Computed values

TiSn2Pt2Se10 (C2/m), nanosheet, 2-layer-thick film
functional: rVV10
work function: 5.58 eV

CoAuCu4Sn6(10-10) surface (P-3m1), 3.5 Å thick layer
functional: HISS
work function: 4.58 eV

Hf2CSn (R3m), (11-20) surface, 9.9 Å film
functional: DFT-PBEsol
work function: 3.61 eV

NiIn3(100) surface (P4_2/mnm), 6.8 Å thick layer
functional: DFT-r2SCAN
work function: 4.13 eV